DFT results

monoclinic Ge2Si7C3 (Cm, monoclinic), neutral Ge-on-C antisite defect (site 1 of 3), 36-atom cell, from the pure elements / PBE / ΔEf -0.88 eV
hexagonal MoSiC2 (P63mc, hexagonal), (11-20) surface plane, 7.7 Å film / PBEsol / work function Φ 4.68 eV
orthorhombic TiCuGe (Cmcm, orthorhombic) / PBE / mean density of states in a window of roughly ±0.2 eV centred on EF 0.687 states/eV per atom
zinc-blende CdSe (F-43m), (110) surface, 13.2 Å film / WC (remark: doubtful: it includes the strain energy of another functional's geometry) / surface energy per unit area 0.39 J/m2
monoclinic GaZn3BN4 (Cc, monoclinic) / SCAN / direction-averaged hole mass mh (harmonic mean) 0.953 mₑ
hexagonal Zn2RbCsBr6 (P-6m2, hexagonal) / RPBE / bulk elastic modulus 15 GPa
monoclinic PtZr3S4Te4 (Pm, monoclinic), neutral Pt-on-Zr antisite defect (site 1 of 3), 24-atom cell, from the pure elements / PET-OMat-S (machine-learned potential) (remark: doubtful: it includes the strain energy of another functional's geometry) / ΔEf 3.12 eV
cubic SnPdTh (F-43m, cubic), (110) surface plane, 14.2 Å film / r2SCAN / calculated lowest direct bandgap 0.194 eV